Simulation summary

- Hf2CoNiSi2Ge2 in Pm: optB86b-vdW density of states N(E) averaged over approximately E_F ± 0.4 eV 0.423 states/eV per atom
- Mo3VSe8 in Pmm2, neutral molybdenum vacancy (Vac_Mo) (site 3 of 3), 24-atom supercell: rMS-RPBEl density of states N(E) averaged over approximately E_F ± 0.4 eV 0.618 states/eV per atom